Computed values

formula, space group, case, method, remark, result
RhCo7, P-6m2, -, PBEsol, -, density of states within about 0.4 eV of the Fermi level 1.103 states/eV per atom; spin polarisation near the Fermi level -28.05 %; largest spin moment on one atom 1.743 μB
SrY3Zn4 intermetallic, P4/mmm, "H_i^{×}, 32-site supercell", r²SCAN+rVV10, -, density of states within about 0.4 eV of the Fermi level 0.670 states/eV per atom
Au4Ag3CdIn intermetallic, Cm, -, optB88-vdW, -, density of states within about 0.4 eV of the Fermi level 0.304 states/eV per atom
BaCa3Ir intermetallic, R-3m, "Cs_Ba, 1/7 substitution", PBEsol, -, density of states within about 0.4 eV of the Fermi level 0.770 states/eV per atom
S7 Se1 Ta2 W2, Cm, "As_S (site 7 of 7), 1/21 substitution", HSE06+D3(BJ), -, density of states within about 0.4 eV of the Fermi level 0.217 states/eV per atom
C2 N4 Ti5 V1, Cm, -, HSE06, -, density of states within about 0.4 eV of the Fermi level 0.280 states/eV per atom
Nb2 Se5 Te1, Pm, -, HSE06+D3(BJ), -, density of states within about 0.4 eV of the Fermi level 0.241 states/eV per atom
C2 Ge3, Imm2, "V_C^{×} (site 2 of 2), 30-site supercell", r²SCAN+D3(BJ)-ATM+SOC, -, density of states within about 0.4 eV of the Fermi level 0.128 states/eV per atom
ScRh2Ni, P4/mmm, "Cu substituting for Ni, 1 in 8", HSE06, -, density of states within about 0.4 eV of the Fermi level 0.715 states/eV per atom
cubic dititanium carbide, -, "Y_Ti, 1/32 substitution", mBEEF, -, density of states within about 0.4 eV of the Fermi level 0.514 states/eV per atom
CaMgLa2 intermetallic, P4mm, -, r2SCAN, -, density of states within about 0.4 eV of the Fermi level 1.160 states/eV per atom
iridium gold telluride (Ir2AuTe4), Fd-3m, "V_Ir^{×}, 56-site supercell", optB88-vdW, -, density of states within about 0.4 eV of the Fermi level 0.454 states/eV per atom
C1 N7 Zr8, P4/mmm, "O_i^{×}, 32-site supercell", PBEsol, -, density of states within about 0.4 eV of the Fermi level 0.269 states/eV per atom
CaZnGa3 intermetallic, I-4m2, "V_Ga^{×} (5-fold site), 25-site supercell", PBEsol, -, density of states within about 0.4 eV of the Fermi level 0.314 states/eV per atom
magnesium molybdenum oxide (Mg2Mo3O8), P63mc, "Sn_Mo, 1/6 substitution", PBEsol, doubtful: a label or description may not fit the structure that was computed, density of states within about 0.4 eV of the Fermi level 0.204 states/eV per atom
Fe7Co intermetallic, Pmmm, "Au_Co, 1/4 substitution", PBEsol, -, density of states within about 0.4 eV of the Fermi level 0.904 states/eV per atom; spin polarisation near the Fermi level 13.86 %; net spin moment of the cell 69.9 μB; largest spin moment on one atom 2.564 μB